DFT results

1. hydroxylated α-cristobalite SiO₂(101) (single silanols, 4.9 OH/nm²), band of the bend of OH bonded to Si (mixed with the Si-O stretch of OH bonded to Si; the lower in wavenumber of 2 such; one mode per cell) at the reacting site before the step O-SiMe3* + AlMe2(OiPr) → O-AlMe(OiPr)* + SiMe4 (earlier: SiMe3(NMe2) binds at O-H and loses NMe2 as HNMe2), lateral cell size 1.6 nm²: PBEsol (remark: such values missed their lab check in r2SCAN+rVV10) harmonic vibrational frequency 874 cm^-1